First-principles data

[LDA] wurtzite CdS in P6₃mc, +1.2% biaxial strain in the (11-20) plane: conduction-band effective mass = 0.11 mₑ [measured: unstrained CdS (P63mc): electron mass = 0.2 m_e (0 K)]
[RPBE] YbReMnSb₂ in P3m1, +1.5% uniaxial strain along [0001]: magnetic moment = 0.5 μB/atom
[vdW-DF-cx] SrPbO₃ in Imma: conduction-band effective mass = 0.42 mₑ
[CHGNet 0.3.0+D3(BJ) (machine-learned potential)] Al₂Te₃ in R3, +3% shear strain between [1-100] and [0001]: strain energy = 0.370 meV per atom, shear stress component = 0.111 GPa
[PBE] TiPdGe in P6̄2m: mean density of states in a window of roughly ±0.2 eV centred on EF = 0.472 states/eV per atom
[optB88-vdW] TaVS₅ in Pmm2, +1.5% shear strain between [100] and [010]: mean density of states in a window of roughly ±0.2 eV centred on EF = 0.282 states/eV per atom, strain energy = 0.372 meV per atom, shear stress component = 0.324 GPa
[SevenNet-l3i5 (machine-learned potential)] Ta₂MoOs in Fm3̄m, -1.5% biaxial strain in the (001) plane: lowest Γ-point phonon frequency excluding acoustic modes (imaginary reported as negative) = 107.8 cm⁻¹
[Stillinger-Weber (force field)] Hg4SeTe3 in P-4m2 (remark: without LO-TO splitting): highest optical phonon frequency at Γ = 202 cm⁻¹